Calculated properties

Within HISS+SOC, LaPbS2F (P4/nmm, tetragonal) is found to have a mean electron effective mass of 0.44 m_e.
V4I5Br3 (Cm, monoclinic) was studied in r²SCAN+D3(BJ) (remark: not the ground state; doubtful), where its mean electron effective mass equals 2.52 m_e.
Within HISS, Au2Rb2Cs2HCl (P2/m, monoclinic) is found to have a mean electron effective mass of 0.59 m_e.
Within optB88-vdW, TlMgRbF4 (I4mm, tetragonal) is found to have a mean electron effective mass of 0.65 m_e.
Nb3Ta3Zr2O12 (P1, triclinic) was studied in DFT-r2SCAN (remark: doubtful: two programs disagree under PBEsol), where its mean electron effective mass equals 2.56 m_e.
Within r²SCAN+D3(BJ), Li2NaKSe2 (P4mm, tetragonal) is found to have a mean electron effective mass of 0.29 m_e.
Li3LuBr6 (R3) was studied in DFT (LDA) (remark: doubtful), where its mean electron effective mass equals 1.64 m_e.
CsSrCO3F (P-6m2) was studied in vdW-DF-cx, where its mean electron effective mass equals 0.50 m_e.
Within DFT (LDA), GaAuAg2F6 (C2/m, monoclinic) is found to have a mean electron effective mass of 0.89 m_e.
Within DFT-PBEsol, Zn2AcPAsN3 (Cm, monoclinic) is found to have a mean electron effective mass of 0.24 m_e.
Within MVS, InScK2O4 (P2/m, monoclinic) is found to have a mean electron effective mass of 0.40 m_e.
Zn2MgSSe2 (I-4m2, tetragonal) was studied in mBEEF, where its mean electron effective mass equals 0.20 m_e.
Within DFT (LDA), Zn2MgSrF8 (Cmmm, orthorhombic) is found to have a mean electron effective mass of 0.50 m_e.
Within DFT-PBEsol, Li3Nb3FeOs2Sn3 (Imm2) (remark: doubtful) is found to have a mean electron effective mass of 0.38 m_e.
Within r²SCAN-L, aluminum niobate (F-43m, cubic) is found to have a mean electron effective mass of 2.57 m_e.
Within DFT (LDA), OsTaLiSi (F-43m, cubic) is found to have a mean electron effective mass of 0.31 m_e.
AlZnIrTi (F-43m, cubic) was studied in DFT-PBEsol, where its mean electron effective mass equals 1.26 m_e.
InKSe (Cmcm, orthorhombic) was studied in DFT-r2SCAN (remark: doubtful: the gap is so narrow that the bands may be inverted), where its mean electron effective mass equals 0.11 m_e.
Within r²SCAN+D4, BiZn3Sr3Na3As2 (Imm2, orthorhombic) is found to have a mean electron effective mass of 0.27 m_e.
Within TASK, Mg3Te2S (Cc) (remark: doubtful) is found to have a mean electron effective mass of 0.39 m_e.
Sc2NbVO7 (Cm) was studied in SOGGA, where its mean electron effective mass equals 1.01 m_e.
Within r²SCAN+rVV10, AuCrSe2 (R3m) (remark: doubtful: the gap is so narrow that the bands may be inverted) is found to have a mean electron effective mass of 0.32 m_e.
Within r²SCAN+rVV10, PtAgNaH6 (P312, trigonal) is found to have a mean electron effective mass of 0.55 m_e.
Zn2BeS2Se (I-4m2, tetragonal) was studied in DFT-PBEsol, where its mean electron effective mass equals 0.19 m_e.
InSrP (P3m1, trigonal) was studied in DFT-PBEsol, where its mean electron effective mass equals 0.28 m_e.
Zr3S5Te (P31m, trigonal) was studied in DFT (LDA) (remark: doubtful: the gap is so narrow that the bands may be inverted), where its mean electron effective mass equals 0.46 m_e.
ZrPtGe (F-43m) was studied in DFT (LDA), where its mean electron effective mass equals 1.10 m_e.
AlGaNa2O4 (I-4, tetragonal) was studied in WC, where its mean electron effective mass equals 0.38 m_e.
Within HISS, Sn2Mg2SSe3 (Pmm2, orthorhombic) is found to have a mean electron effective mass of 0.25 m_e.
Cd2Na4S2TeSe (Cm, monoclinic) was studied in rSCAN, where its mean electron effective mass equals 0.16 m_e.
Ga3AlGeAs2Se (Cm, monoclinic) was studied in DFT (LDA), where its mean electron effective mass equals 0.04 m_e.
Zn3MgSe2Te2 (C2, monoclinic) was studied in PBEsol+D3(BJ), where its mean electron effective mass equals 0.11 m_e.